OH-terminated α-cristobalite SiO2(101) (4.9 single silanols/nm²), etch step (*O)2(*S)SiF + H2O(g) → (*O)(*S)SiF(OH) + *OH (H2O breaking the Si-O back bond; S in place of one of the site's O neighbours), surface unit cell of 1.63 nm²
functional: transition-state theory on ωB97M-V//r2SCAN+rVV10
remark: r2SCAN+rVV10 missed its lab check on barriers
log10 of the rate per vacant site in s⁻¹ for barrier crossing from the gas phase, 1 Torr and 25 °C: -20.0
log10 of the rate per vacant site in s⁻¹ for barrier crossing from the gas phase, 1 Torr and 250 °C: -10.7
log10 of the rate per vacant site in s⁻¹ for barrier crossing from the gas phase, 1 Torr and 600 °C: -5.6
log10 k (k in s⁻¹) at 25 °C, starting from the adsorbed state: -18.9
log10 k (k in s⁻¹) at 250 °C, starting from the adsorbed state: -5.8
log10 k (k in s⁻¹) at 600 °C, starting from the adsorbed state: 1.2